Computed values

| Crystal | Symmetry | Case | Functional | Remark | Substitution energy [eV] |
|---|---|---|---|---|---|
| nickel gallium arsenide Ni7GaAs2 | I4/mmm | Al substituting for As (Al_As), 1 in 10 | DFT-PBEsol | - | 0.41 |
| TiNb3C2N2 | I4/mmm | Hf substituting for Nb (Hf_Nb) (next to 2 C and 4 N), 1 in 12 | DFT (r2SCAN) | doubtful | -1.43 |
| PtPd6Ag intermetallic | P4/mmm | Ni substituting for Pt (Ni_Pt), 1 in 4 | DFT-PBEsol | - | 0.24 |
| P2Se | P21/m | S substituting for P (S_P) (next to 3 P), 1 in 16 | vdW-DF | doubtful: it includes the strain energy of another functional's geometry | 0.48 |
| Ni8In2Bi intermetallic | P4/mmm | Pt substituting for Ni (Pt_Ni) (site 2 of 3), 1 in 32 | DFT (r2SCAN) | - | -0.55 |
| B11 TiAu | P4/nmm | Mo substituting for Au, 1 in 16 | PET-OMat-S (machine-learned potential) | - | 1.85 |
| scandium sulfide Sc3S4 | P-1 | Br substituting for S (Br_S) (5-fold site), 1 in 16 | MACE-MPA-0 (machine-learned potential) | - | 1.24 |
| thortveitite-type indium pyrosilicate | - | Fe substituting for Si (Fe_Si), 1 in 8 | hybrid DFT (HSE06) | - | 6.28 |